crystal & space group & case & functional & remark & result \\
\hline
Al$_2$CuO$_4$ spinel & - & +1% uniaxial deformation along [001], cell otherwise fixed & r²SCAN & - & electronic density of states near the Fermi level (within about 0.4 eV) 0.408 states/eV per atom; spin polarization near the Fermi level -96.72 %; highest spin magnetic moment among all atomic sites 0.666 μ_B; strain-induced change in total energy -0.083 meV/atom; tension-positive uniaxial stress 1.249 GPa \\
trigonal NbMoSeTe$_3$ & P3m1 & - & SevenNet-l3i5 (machine-learned potential) & doubtful: it includes the strain energy of another functional's geometry & formation energy from the elements -0.5 eV atom⁻¹ \\